DFT results

* Mn2SiB2 (space group P6_3/mmc): DFT (r2SCAN) formation energy -0.20 eV per atom
* Li7H3O2 (space group I4/mmm): DFT (r2SCAN) formation energy -1.12 eV per atom